| Crystal | Space group | Case | Functional | Lattice constant a [Å] | Lattice constant c [Å] | Density [g/cm³] | Mean distance to the nearest neighbour [Å] | Shortest distance from Ti to its first shell of neighbours [Å] | Longest distance from Ti to its first shell of neighbours [Å] |
|---|---|---|---|---|---|---|---|---|---|
| TiWAl6 | P4/mmm | (001) biaxial strain, ε = -1.6% | PBE | 3.759 | 8.516 | 5.432 | 2.658 | 2.658 | 2.833 |